carbon interstitial impurity at the Σ3 (111)[1$\bar{1}$0] symmetric tilt grain boundary of CsCl-type RhAl, lowest-energy site, one solute atom per 0.61 nm² / r²SCAN / minimum C-Al distance from the solute 1.98 Å / minimum C-Rh distance from the solute 2.08 Å / carbon solute atomic volume from Voronoi analysis 9.5 Å^3
C at the coincidence interface of Mo(110) with Al-terminated α-Al2O3(0001), most stable site, one solute atom per 0.77 nm², matched at 11:4 surface cells, rotated by 7.1°, Al2O3 strained by 2.4% and -3.9% / r²SCAN (remark: an idealized interface, with no sites tried inside the Al2O3) / minimum C-Al distance from the solute 2.03 Å / minimum C-Mo distance from the solute 2.13 Å / minimum C-O distance from the solute 2.63 Å / atoms-in-molecules (AIM) charge of the C solute atom -1.76 e / carbon solute atomic volume from Voronoi analysis 11.2 Å^3
interstitial C at the metastable form of the coincidence interface of Al3Sc(111) with N-terminated wurtzite AlN(000-1), most stable site, solute coverage 1 atom per 1.16 nm², 4:13 coincidence cell, 13.9° rotation, AlN strained 3.2% and 3.2% / r²SCAN (remark: an idealized interface, with no sites tried inside the AlN; the clean interface may be only metastable) / minimum C-Al distance from the solute 1.98 Å / minimum C-Sc distance from the solute 2.24 Å / atoms-in-molecules (AIM) charge of the C solute atom -2.98 e / carbon solute atomic volume from Voronoi analysis 10.6 Å^3
C interstitial at the coincidence-lattice interface between RuAl(110) and Ti(0001), ground-state site, 1 solute atom / 1.26 nm², 10:18 surface-cell match, in-plane rotation 5.3°, strain in Ti -2.2% and -4.2% / r²SCAN (remark: an idealized interface, with no sites tried inside the Ti) / minimum C-Al distance from the solute 2.00 Å / minimum C-Ru distance from the solute 2.02 Å / minimum C-Ti distance from the solute 2.03 Å / carbon solute atomic volume from Voronoi analysis 8.5 Å^3
C interstitial at the coincidence-lattice interface between Al$_3$Sc(111) and Ti(0001), ground-state site, 1 solute atom / 0.87 nm², 1:4 surface-cell match, in-plane rotation 0°, strain in Ti -1.6% and -1.6% / r²SCAN (remark: an idealized interface, with no sites tried inside the Ti) / minimum C-Al distance from the solute 2.03 Å / minimum C-Ti distance from the solute 2.09 Å / minimum C-Sc distance from the solute 2.20 Å / carbon solute atomic volume from Voronoi analysis 9.1 Å^3